Simulation summary

When Ge at the Te position (site 1 of 5) in Ga7Te10 (space group R32) (1 in 20) is calculated with AM05 (remark: doubtful: it includes the strain energy of another functional's geometry), the substitution energy is 1.6 eV.
When Si at the C position (next to 6 Hf) in Hf2Nb2WC5 (space group R3m) (1 in 20) is calculated with MACE-MPA-0 (machine-learned potential), the substitution energy is 3.5 eV.